clean (100)-oriented TiN surface, RuO4 adsorbed on a full inhibitor layer of butanoic acid (bound by nPrCOOH → C4H7O2* + ½ H2; 5.6 per nm²), less one molecule per cell,, simulation cell cross-section 1.78 nm² | rev-vdW-DF2//r²SCAN+rVV10 (remark: not checked against measurements) | molecular adsorption energy, E(surface + molecule) − E(surface) − E(molecule) -4.13 eV
amorphous HfO2 with 6.7 OH per nm², H2O adsorbed on a full inhibitor layer of 2,2,6,6-tetramethyl-3,5-heptanedione (enol) (bound by Hthd + OH* → C11H19O2* + H2O; 1.7 per nm²), 1.19 nm² cell | optB88-vdW//r²SCAN+rVV10 (remark: r2SCAN+rVV10 missed its lab check on layers' densities and losses; one patch of a glass that a learned potential made) | molecular adsorption energy, E(surface + molecule) − E(surface) − E(molecule) -1.12 eV